Calculated properties

Zn2Si2SbAs3 (space group C2), Al_{Zn} center / r²SCAN with HSE06 band edges / donor level (+/0) above Ev 1.37 eV / donor level (+/0) below Ec 0.01 eV
hexagonal antiperovskite Ba3SbN, V_{N} center / r²SCAN+rVV10 with HSE06 band edges (remark: further charges may be stable) / triple donor level (3+/2+) above Ev 0.22 eV / triple donor level (3+/2+) below Ec 1.21 eV / double donor level (2+/+) above Ev 1.09 eV / double donor level (2+/+) below Ec 0.34 eV / donor level (+/0) below Ec 0.01 eV
alpha-quartz SiO2, (B_{Si}–F_{O}) defect complex / DFT (r2SCAN) (remark: B_Si–F_O(-2) has rearranged away from the named sites) / transition level (0/2-) above Ev 6.38 eV
CdSO4·H2O (space group P21/c), Li_{i} center / r²SCAN with HSE06 band edges (remark: further charges may be stable) / donor level (+/0) above Ev 4.47 eV / donor level (+/0) below Ec 1.15 eV